Calculated properties

Calculations on one impact of a neutral 15 eV Ar atom on amorphous SiO2 with 4.1 Si-CH3 per nm² (incident along the normal, aimed at a point 0.1 Å from the middle of the widest gap between the top atoms, on a line that passes 1.83 Å from O 1.7 Å below the top and 1.53 Å from O 2.5 Å below the top, slab at 0 K) with r2SCAN molecular dynamics (remark: one trajectory, not a mean; a learned potential made the glass) yield a maximum depth d_max of Ar below the topmost host atom (negative above it) of 2.34 Å, a projectile–H d_min over the whole run of 2.73 Å, a projectile–O d_min over the whole run of 1.98 Å and a projectile–Si d_min over the whole run of 1.92 Å.